Relaxed structures from a DFT study of Na on Ga's site at the threading edge (a-type) dislocation in GaN (P63mc)

They can include metastable forms and reference structures, such as a clean host or a free molecule. Learned potentials proposed many of the starting structures, and made any amorphous part.

The defect in the dipole's cell (Ga339N340Na, charge +2), relaxed in r2SCAN:
680
Lattice="27.1054 0 -0.0001 1.511 27.6512 -0.0001 0 0 10.3674" pbc="T T T"
Ga 21.073 9.756 0.001
Ga 24.17 9.834 0.001
Ga 19.514 12.521 0.004
Ga 22.583 12.536 0.008
Ga 16.491 12.686 0
Ga 25.594 12.749 0.003
Ga 21.035 15.213 0.027
Ga 18.048 15.403 0.017
Ga 24.022 15.435 0.01
Ga 26.983 15.763 0.006
Ga 2.898 15.976 0
Ga 19.643 18.079 0.008
Ga 22.417 18.064 0.041
Ga 16.734 18.419 0.018
Ga 25.331 18.475 0.019
Ga 1.271 18.687 0.006
Ga 4.378 18.8 -0.001
Ga 18.864 21.127 0.023
Ga 23.208 21.168 0.031
Ga 26.503 21.35 0.003
Ga 2.655 21.495 0
Ga 21.011 23.731 0.023
Ga 17.522 23.91 0.017
Ga 24.544 23.931 0.013
Ga 27.952 24.11 0.003
Ga 19.335 26.511 0.001
Ga 22.715 26.51 0.004
Ga 15.934 26.672 0
Ga 26.14 26.672 0.002
Ga 2.445 26.846 -0.001
N 19.523 7.004 1.95
N 16.319 7.074 1.949
N 13.117 7.218 1.95
N 2.093 7.36 1.947
N 9.889 7.42 1.946
N 5.211 7.8 1.944
N 6.779 7.813 1.945
N 17.975 9.809 1.943
N 21.078 9.767 1.944
N 24.174 9.845 1.944
N 14.905 9.959 1.942
N 27.211 10.053 1.94
N 11.877 10.155 1.939
N 3.033 10.381 1.919
N 8.942 10.427 1.917
N 5.986 10.657 1.893
N 19.526 12.541 1.938
N 22.581 12.555 1.941
N 16.505 12.706 1.94
N 25.58 12.773 1.942
N 13.512 12.927 1.939
N 1.432 13.074 1.936
N 10.534 13.146 1.931
N 4.435 13.301 1.924
N 7.525 13.323 1.923
N 21.054 15.235 1.94
N 18.055 15.419 1.945
N 24.015 15.465 1.942
N 15.095 15.699 1.941
N 26.964 15.79 1.947
N 12.094 15.89 1.937
N 2.879 15.998 1.938
N 9.06 16.04 1.934
N 5.967 16.077 1.935
N 19.65 18.057 1.868
N 13.706 18.628 1.94
N 1.269 18.702 1.946
N 4.376 18.807 1.943
N 7.511 18.826 1.941
N 10.633 18.763 1.94
N 18.676 21.21 1.879
N 15.52 21.311 1.947
N 12.333 21.449 1.948
N 9.119 21.538 1.948
N 5.893 21.552 1.95
N 19.521 1.535 1.962
N 16.188 1.594 1.962
N 22.857 1.573 1.963
N 26.247 1.719 1.961
N 12.812 1.753 1.96
N 2.558 1.906 1.963
N 9.419 1.928 1.962
N 5.993 2.086 1.969
N 17.879 4.279 1.955
N 21.165 4.262 1.956
N 24.474 4.33 1.956
N 14.581 4.375 1.956
N 0.731 4.49 1.958
N 11.237 4.541 1.958
N 4.167 4.707 1.966
N 7.815 4.73 1.967
N 22.735 7.023 1.95
N 25.958 7.138 1.95
N 22.46 18.107 1.954
N 16.73 18.462 1.951
N 25.336 18.499 1.956
N 23.286 21.138 1.982
N 26.531 21.343 1.955
N 2.659 21.484 1.952
N 21.033 23.66 1.995
N 17.508 23.918 1.976
N 24.529 23.877 1.978
N 14.14 24.068 1.957
N 27.942 24.076 1.964
N 4.192 24.221 1.959
N 10.811 24.211 1.956
N 7.506 24.267 1.956
N 19.349 26.475 1.971
N 22.712 26.466 1.974
N 26.131 26.626 1.966
N 15.935 26.651 1.963
N 2.437 26.809 1.962
N 12.553 26.818 1.96
N 5.828 26.965 1.962
N 9.179 26.967 1.962
Ga 17.063 20.32 2.524
Ga 17.845 0.692 2.59
Ga 21.191 0.685 2.591
Ga 14.463 0.841 2.589
Ga 24.583 0.825 2.59
Ga 0.889 1.001 2.59
Ga 11.079 1.01 2.589
Ga 4.309 1.171 2.587
Ga 7.679 1.174 2.586
Ga 16.211 3.446 2.588
Ga 19.517 3.387 2.589
Ga 22.831 3.425 2.588
Ga 12.874 3.596 2.587
Ga 26.187 3.562 2.588
Ga 2.486 3.75 2.592
Ga 9.494 3.773 2.591
Ga 5.995 3.968 2.591
Ga 17.903 6.122 2.588
Ga 21.134 6.103 2.589
Ga 14.679 6.22 2.586
Ga 24.377 6.171 2.588
Ga 0.534 6.327 2.586
Ga 11.444 6.383 2.585
Ga 3.822 6.531 2.586
Ga 8.172 6.558 2.587
Ga 19.515 8.838 2.592
Ga 16.394 8.912 2.591
Ga 22.652 8.855 2.593
Ga 25.764 8.969 2.593
Ga 13.318 9.061 2.589
Ga 1.705 9.183 2.592
Ga 10.289 9.253 2.589
Ga 4.612 9.556 2.583
Ga 7.378 9.576 2.581
Ga 17.97 11.634 2.592
Ga 21.056 11.585 2.595
Ga 24.142 11.665 2.597
Ga 14.94 11.799 2.589
Ga 27.159 11.888 2.591
Ga 11.945 12.005 2.585
Ga 3.011 12.199 2.587
Ga 8.973 12.247 2.584
Ga 5.989 12.411 2.584
Ga 19.501 14.342 2.597
Ga 22.588 14.35 2.605
Ga 16.493 14.536 2.59
Ga 25.593 14.59 2.595
Ga 13.527 14.774 2.585
Ga 1.442 14.898 2.592
Ga 10.532 14.976 2.584
Ga 4.449 15.102 2.589
Ga 7.509 15.125 2.586
Ga 20.999 17.011 2.581
Ga 24.037 17.249 2.611
Ga 18.102 17.258 2.552
Ga 15.154 17.546 2.588
Ga 26.942 17.617 2.6
Ga 12.127 17.726 2.584
Ga 2.862 17.817 2.592
Ga 5.955 17.896 2.587
Ga 9.058 17.862 2.585
Ga 25.071 20.311 2.602
Ga 13.88 20.459 2.579
Ga 28.213 20.522 2.59
Ga 4.305 20.633 2.587
Ga 10.701 20.592 2.582
Ga 7.507 20.654 2.585
Ga 19.146 22.917 2.571
Ga 22.857 22.982 2.615
Ga 15.765 23.14 2.579
Ga 26.308 23.174 2.595
Ga 2.561 23.317 2.589
Ga 12.435 23.284 2.582
Ga 5.866 23.386 2.586
Ga 9.146 23.374 2.584
Ga 21.021 25.575 2.595
Ga 17.59 25.747 2.591
Ga 24.463 25.738 2.593
Ga 14.201 25.906 2.587
Ga 27.884 25.917 2.591
Ga 4.168 26.064 2.588
Ga 7.506 26.112 2.586
Ga 10.836 26.055 2.586
Ga 22.247 19.783 2.687
Na 19.64 19.786 3.151
N 19.517 3.4 4.549
N 22.828 3.442 4.549
N 16.213 3.459 4.548
N 12.884 3.608 4.548
N 26.178 3.582 4.549
N 17.909 6.128 4.541
N 21.127 6.112 4.542
N 14.705 6.22 4.539
N 24.351 6.178 4.54
N 0.451 6.32 4.536
N 11.53 6.369 4.535
N 3.564 6.49 4.515
N 8.436 6.514 4.515
N 19.514 8.839 4.536
N 16.399 8.906 4.534
N 22.645 8.857 4.536
N 13.338 9.046 4.531
N 25.746 8.963 4.533
N 1.665 9.166 4.527
N 10.332 9.23 4.526
N 4.54 9.543 4.494
N 7.453 9.562 4.494
N 17.966 11.628 4.531
N 21.057 11.586 4.534
N 24.146 11.664 4.534
N 14.937 11.786 4.53
N 27.162 11.879 4.531
N 11.944 11.986 4.529
N 3.004 12.197 4.519
N 8.98 12.242 4.516
N 5.989 12.378 4.505
N 19.502 14.342 4.529
N 22.596 14.355 4.534
N 16.495 14.53 4.528
N 25.596 14.591 4.534
N 13.524 14.757 4.531
N 1.443 14.894 4.531
N 10.527 14.967 4.526
N 4.452 15.089 4.523
N 7.501 15.111 4.522
N 21.052 17.012 4.511
N 18.122 17.265 4.51
N 24.004 17.278 4.537
N 15.174 17.53 4.535
N 26.916 17.616 4.543
N 12.134 17.717 4.532
N 2.851 17.812 4.535
N 5.948 17.892 4.532
N 9.055 17.855 4.531
N 17.196 20.274 4.526
N 13.927 20.457 4.54
N 28.166 20.525 4.548
N 4.287 20.638 4.543
N 10.713 20.594 4.54
N 7.504 20.659 4.54
N 12.445 23.296 4.547
N 5.86 23.401 4.548
N 9.146 23.387 4.546
N 17.844 0.706 4.557
N 21.194 0.702 4.558
N 14.467 0.859 4.553
N 24.582 0.85 4.554
N 0.885 1.028 4.554
N 11.083 1.031 4.553
N 4.312 1.203 4.557
N 7.674 1.204 4.557
N 2.471 3.764 4.555
N 9.509 3.783 4.555
N 5.994 4.027 4.568
N 21.794 19.896 4.606
N 24.921 20.308 4.557
N 19.217 22.953 4.565
N 22.853 22.959 4.584
N 15.79 23.138 4.552
N 26.287 23.174 4.562
N 2.549 23.332 4.552
N 21.029 25.587 4.572
N 17.603 25.757 4.56
N 24.461 25.756 4.561
N 14.208 25.923 4.553
N 27.878 25.94 4.555
N 4.167 26.09 4.554
N 7.504 26.133 4.551
N 10.833 26.078 4.552
Ga 4.886 7.716 5.078
Ga 7.112 7.736 5.08
Ga 16.182 1.623 5.18
Ga 19.517 1.563 5.181
Ga 22.86 1.608 5.181
Ga 12.812 1.777 5.179
Ga 26.25 1.755 5.18
Ga 2.558 1.935 5.179
Ga 9.423 1.951 5.178
Ga 5.995 2.123 5.176
Ga 17.877 4.295 5.178
Ga 21.161 4.28 5.178
Ga 14.585 4.39 5.175
Ga 24.468 4.351 5.177
Ga 0.714 4.506 5.173
Ga 11.257 4.551 5.172
Ga 4.124 4.735 5.178
Ga 7.865 4.757 5.179
Ga 19.519 7.007 5.179
Ga 22.721 7.027 5.179
Ga 16.328 7.074 5.176
Ga 25.915 7.138 5.176
Ga 13.162 7.214 5.173
Ga 1.949 7.349 5.174
Ga 10.04 7.407 5.173
Ga 17.969 9.798 5.182
Ga 21.073 9.757 5.184
Ga 24.17 9.834 5.185
Ga 14.906 9.945 5.179
Ga 27.2 10.037 5.182
Ga 11.893 10.137 5.177
Ga 3.015 10.376 5.174
Ga 8.968 10.422 5.171
Ga 5.991 10.579 5.16
Ga 19.515 12.524 5.188
Ga 22.583 12.536 5.192
Ga 16.493 12.689 5.181
Ga 25.595 12.748 5.186
Ga 13.5 12.903 5.177
Ga 1.448 13.055 5.181
Ga 10.527 13.131 5.176
Ga 4.455 13.269 5.177
Ga 7.516 13.292 5.175
Ga 21.042 15.221 5.189
Ga 18.048 15.414 5.175
Ga 24.029 15.432 5.196
Ga 15.081 15.672 5.181
Ga 26.986 15.763 5.189
Ga 12.083 15.871 5.178
Ga 2.899 15.976 5.184
Ga 9.05 16.021 5.178
Ga 5.972 16.061 5.179
Ga 22.438 18.069 5.195
Ga 16.753 18.433 5.171
Ga 25.341 18.478 5.202
Ga 13.713 18.613 5.178
Ga 1.276 18.688 5.189
Ga 4.381 18.8 5.183
Ga 7.511 18.82 5.18
Ga 10.632 18.752 5.179
Ga 23.245 21.169 5.2
Ga 15.589 21.297 5.161
Ga 26.512 21.351 5.18
Ga 2.658 21.496 5.182
Ga 9.123 21.545 5.178
Ga 12.348 21.453 5.175
Ga 5.895 21.561 5.18
Ga 21.017 23.726 5.2
Ga 17.512 23.927 5.182
Ga 24.546 23.934 5.197
Ga 14.141 24.086 5.18
Ga 27.953 24.112 5.186
Ga 4.201 24.247 5.181
Ga 10.809 24.231 5.178
Ga 7.508 24.287 5.179
Ga 19.338 26.512 5.185
Ga 22.715 26.51 5.186
Ga 15.931 26.677 5.184
Ga 26.141 26.673 5.185
Ga 2.446 26.846 5.182
Ga 12.549 26.844 5.18
Ga 5.837 26.995 5.179
Ga 9.175 26.995 5.178
Ga 19.665 18.011 5.293
N 20.453 19.911 5.301
Ga 18.812 21.2 5.259
N 19.519 1.532 7.146
N 16.189 1.591 7.145
N 22.856 1.572 7.146
N 12.815 1.748 7.144
N 26.247 1.72 7.145
N 2.558 1.907 7.146
N 9.419 1.927 7.146
N 17.879 4.277 7.139
N 21.164 4.261 7.139
N 24.473 4.33 7.14
N 14.582 4.373 7.14
N 0.731 4.49 7.142
N 11.238 4.539 7.142
N 19.523 7.003 7.133
N 22.735 7.023 7.134
N 16.319 7.073 7.133
N 25.958 7.138 7.134
N 13.117 7.217 7.133
N 2.093 7.36 7.131
N 9.889 7.419 7.13
N 5.211 7.8 7.128
N 6.779 7.813 7.129
N 17.975 9.807 7.126
N 21.078 9.766 7.127
N 24.173 9.847 7.127
N 14.904 9.956 7.126
N 27.21 10.053 7.124
N 11.877 10.153 7.122
N 3.033 10.381 7.102
N 8.942 10.427 7.1
N 5.986 10.657 7.077
N 19.525 12.54 7.122
N 22.577 12.557 7.124
N 16.503 12.698 7.122
N 25.579 12.773 7.125
N 13.511 12.925 7.123
N 1.431 13.074 7.12
N 10.534 13.146 7.115
N 4.434 13.301 7.108
N 7.525 13.323 7.106
N 21.041 15.244 7.109
N 18.047 15.408 7.111
N 24.01 15.463 7.127
N 15.092 15.693 7.125
N 26.96 15.79 7.13
N 12.093 15.89 7.12
N 2.878 15.998 7.122
N 9.059 16.04 7.117
N 5.966 16.077 7.118
N 22.434 18.091 7.111
N 16.718 18.445 7.117
N 25.326 18.503 7.144
N 13.696 18.63 7.121
N 1.266 18.702 7.131
N 4.374 18.807 7.127
N 7.509 18.826 7.124
N 10.629 18.763 7.123
N 23.342 21.16 7.136
N 15.514 21.305 7.119
N 26.552 21.35 7.134
N 2.664 21.485 7.136
N 9.117 21.539 7.131
N 12.326 21.452 7.129
N 5.894 21.552 7.133
N 17.525 23.884 7.149
N 14.143 24.064 7.141
N 27.945 24.079 7.147
N 4.193 24.222 7.142
N 10.811 24.211 7.139
N 7.506 24.268 7.14
N 15.941 26.639 7.148
N 26.132 26.628 7.15
N 2.438 26.81 7.146
N 12.554 26.816 7.144
N 5.829 26.965 7.146
N 9.179 26.967 7.145
N 5.993 2.086 7.153
N 4.167 4.707 7.15
N 7.815 4.729 7.151
N 19.575 17.991 7.178
N 18.632 21.156 7.172
N 21.029 23.644 7.176
N 24.533 23.883 7.162
N 19.349 26.466 7.155
N 22.711 26.462 7.156
Ga 19.787 19.785 7.622
Ga 17.844 0.688 7.774
Ga 21.191 0.684 7.775
Ga 14.466 0.835 7.773
Ga 24.584 0.826 7.774
Ga 0.89 1.002 7.774
Ga 11.081 1.008 7.773
Ga 4.309 1.172 7.77
Ga 7.679 1.174 7.77
Ga 16.211 3.444 7.771
Ga 19.517 3.385 7.772
Ga 22.831 3.424 7.772
Ga 12.875 3.593 7.771
Ga 26.187 3.563 7.772
Ga 2.486 3.75 7.775
Ga 9.495 3.772 7.774
Ga 5.995 3.968 7.775
Ga 17.903 6.121 7.772
Ga 21.134 6.103 7.773
Ga 14.679 6.218 7.77
Ga 24.377 6.171 7.772
Ga 0.534 6.327 7.77
Ga 11.444 6.382 7.768
Ga 3.822 6.532 7.77
Ga 8.172 6.557 7.77
Ga 19.515 8.837 7.776
Ga 16.394 8.911 7.774
Ga 22.651 8.855 7.777
Ga 25.764 8.969 7.777
Ga 13.318 9.059 7.773
Ga 1.705 9.184 7.776
Ga 10.289 9.252 7.773
Ga 4.612 9.556 7.766
Ga 7.378 9.575 7.765
Ga 17.97 11.63 7.777
Ga 21.055 11.583 7.78
Ga 24.139 11.666 7.781
Ga 14.937 11.794 7.773
Ga 27.158 11.889 7.775
Ga 11.944 12.003 7.769
Ga 3.01 12.199 7.771
Ga 8.973 12.247 7.768
Ga 5.989 12.411 7.768
Ga 19.496 14.339 7.781
Ga 22.579 14.349 7.788
Ga 16.485 14.52 7.774
Ga 25.591 14.589 7.781
Ga 13.522 14.77 7.77
Ga 1.44 14.898 7.776
Ga 10.53 14.975 7.768
Ga 4.448 15.102 7.773
Ga 7.508 15.125 7.77
Ga 21.03 16.978 7.825
Ga 17.996 17.189 7.81
Ga 24.029 17.244 7.794
Ga 15.127 17.537 7.769
Ga 26.938 17.617 7.785
Ga 12.118 17.725 7.769
Ga 2.86 17.817 7.776
Ga 5.953 17.895 7.771
Ga 9.055 17.862 7.769
Ga 16.956 20.261 7.799
Ga 25.106 20.324 7.793
Ga 13.862 20.461 7.763
Ga 28.223 20.524 7.775
Ga 4.307 20.633 7.771
Ga 10.696 20.593 7.766
Ga 7.506 20.654 7.768
Ga 19.161 22.959 7.81
Ga 22.868 22.979 7.799
Ga 15.762 23.131 7.768
Ga 26.313 23.179 7.778
Ga 2.563 23.318 7.773
Ga 12.434 23.284 7.767
Ga 5.866 23.387 7.77
Ga 9.146 23.374 7.768
Ga 21.024 25.575 7.779
Ga 17.594 25.731 7.776
Ga 24.465 25.74 7.778
Ga 14.202 25.903 7.772
Ga 27.886 25.919 7.775
Ga 4.169 26.065 7.772
Ga 7.506 26.113 7.77
Ga 10.836 26.055 7.77
Ga 22.402 19.769 7.875
N 20.293 19.865 9.549
N 17.843 0.705 9.74
N 21.194 0.702 9.741
N 24.582 0.85 9.738
N 14.468 0.856 9.736
N 0.885 1.027 9.738
N 11.083 1.03 9.736
N 4.312 1.203 9.741
N 7.674 1.204 9.741
N 19.517 3.399 9.733
N 22.828 3.442 9.733
N 16.213 3.458 9.732
N 12.884 3.607 9.731
N 26.178 3.582 9.732
N 2.471 3.764 9.739
N 9.509 3.783 9.739
N 17.909 6.127 9.725
N 21.127 6.111 9.725
N 14.705 6.219 9.722
N 24.351 6.178 9.724
N 0.451 6.32 9.72
N 11.53 6.368 9.719
N 3.564 6.49 9.699
N 8.436 6.514 9.699
N 19.514 8.838 9.719
N 16.399 8.905 9.717
N 22.645 8.856 9.72
N 13.338 9.045 9.715
N 25.746 8.963 9.716
N 1.665 9.166 9.71
N 10.332 9.229 9.709
N 4.539 9.543 9.678
N 7.453 9.562 9.678
N 17.965 11.625 9.715
N 21.056 11.584 9.718
N 24.145 11.663 9.717
N 14.936 11.784 9.714
N 27.161 11.88 9.715
N 11.943 11.985 9.713
N 3.004 12.197 9.702
N 8.979 12.242 9.7
N 5.989 12.378 9.688
N 19.499 14.338 9.711
N 22.59 14.354 9.716
N 16.495 14.525 9.712
N 25.591 14.593 9.718
N 13.521 14.754 9.715
N 1.441 14.894 9.715
N 10.526 14.966 9.71
N 4.45 15.089 9.707
N 7.5 15.111 9.705
N 21.053 16.989 9.714
N 18.079 17.232 9.717
N 23.987 17.283 9.72
N 15.16 17.525 9.715
N 26.909 17.617 9.726
N 12.129 17.716 9.716
N 2.847 17.813 9.719
N 5.946 17.892 9.715
N 9.052 17.855 9.715
N 21.857 19.848 9.709
N 17.153 20.245 9.733
N 24.901 20.311 9.747
N 13.921 20.458 9.724
N 28.159 20.525 9.733
N 4.285 20.638 9.727
N 10.711 20.595 9.724
N 7.502 20.659 9.724
N 15.793 23.133 9.735
N 26.286 23.173 9.745
N 2.548 23.331 9.736
N 12.444 23.296 9.731
N 5.859 23.401 9.731
N 9.146 23.387 9.73
N 17.604 25.745 9.742
N 24.46 25.754 9.745
N 14.208 25.922 9.736
N 27.877 25.939 9.739
N 4.167 26.089 9.737
N 7.504 26.133 9.735
N 10.833 26.078 9.736
N 5.994 4.027 9.751
N 19.224 22.956 9.753
N 22.847 22.956 9.768
N 21.031 25.59 9.754
Ga 4.886 7.717 10.262
Ga 7.112 7.736 10.264
Ga 5.991 10.579 10.344
Ga 16.181 1.622 10.364
Ga 19.517 1.562 10.365
Ga 22.86 1.608 10.365
Ga 12.813 1.776 10.363
Ga 26.249 1.754 10.364
Ga 2.558 1.935 10.363
Ga 9.423 1.95 10.362
Ga 5.995 2.123 10.359
Ga 17.877 4.295 10.361
Ga 21.161 4.28 10.362
Ga 14.585 4.39 10.359
Ga 24.468 4.351 10.36
Ga 0.714 4.506 10.357
Ga 11.257 4.55 10.355
Ga 4.124 4.735 10.362
Ga 7.865 4.757 10.363
Ga 19.519 7.007 10.362
Ga 22.721 7.026 10.362
Ga 16.328 7.074 10.36
Ga 25.915 7.138 10.36
Ga 13.161 7.213 10.357
Ga 1.949 7.349 10.358
Ga 10.04 7.407 10.357
Ga 17.969 9.796 10.366
Ga 14.906 9.943 10.363
Ga 27.199 10.037 10.366
Ga 11.893 10.136 10.361
Ga 3.015 10.376 10.357
Ga 8.968 10.422 10.355
Ga 13.499 12.901 10.362
Ga 1.448 13.056 10.365
Ga 10.527 13.131 10.36
Ga 4.454 13.269 10.361
Ga 7.515 13.292 10.359
Ga 15.079 15.668 10.364
Ga 12.082 15.87 10.363
Ga 9.049 16.021 10.362
Ga 5.971 16.061 10.363
Ga 13.707 18.613 10.365
Ga 7.509 18.82 10.364
Ga 10.629 18.753 10.364
Ga 15.583 21.299 10.366
Ga 9.121 21.545 10.362
Ga 12.346 21.453 10.362
Ga 5.893 21.561 10.364
Ga 14.142 24.085 10.364
Ga 4.2 24.247 10.365
Ga 10.809 24.231 10.362
Ga 7.508 24.287 10.363
Ga 12.55 26.844 10.364
Ga 5.836 26.995 10.363
Ga 9.175 26.994 10.362
